[DFT (PBE)] orthorhombic U2IrGa3 in Pmma, #51: density = 13.18 g/cm³, energy above competing phases = 72 meV/atom, cohesive energy = 4.96 eV/atom, states at Fermi level = 1.34 per eV per atom
[r2SCAN+rVV10] CoAu3Cl6 in C2/m: density = 6.79 g/cm³, energy above competing phases = 36 meV/atom, cohesive energy = 2.97 eV/atom
[r2SCAN+D4] rhombohedral IrTe6Cl3 in R-3c, #167: density = 6.00 g/cm³, energy above competing phases = -19 meV/atom
[r2SCAN+rVV10] monoclinic PbSnS3 in C2/m, #12: density = 5.52 g/cm³, energy above competing phases = 95 meV/atom, cohesive energy = 3.66 eV/atom [experiment: PbSnS3 (orthorhombic, Pnma): density 5.96 g/cm³]